Simulation summary

| Compound | Symmetry | Theory | Result |
|---|---|---|---|
| PdPtS$_2$ | Pmmm | DFT (r2SCAN) | palladium phonon band centre 156 cm⁻¹; platinum phonon band centre 123 cm⁻¹; sulfur phonon band centre 345 cm⁻¹ |
| C$_2$H$_3$N | Cmc2$_1$ | r2SCAN+rVV10 | carbon phonon band centre 746 cm⁻¹; hydrogen phonon band centre 1621 cm⁻¹; nitrogen phonon band centre 505 cm⁻¹ |
| CuInSiS4 | I-4 | DFT (r2SCAN) | copper phonon band centre 113 cm⁻¹; indium phonon band centre 122 cm⁻¹; silicon phonon band centre 389 cm⁻¹; sulfur phonon band centre 265 cm⁻¹ |
| Al$_2$O$_6$SrTe | C2/c | DFT (r2SCAN) | strontium phonon band centre 149 cm⁻¹; aluminum phonon band centre 468 cm⁻¹; tellurium phonon band centre 190 cm⁻¹; oxygen phonon band centre 449 cm⁻¹ |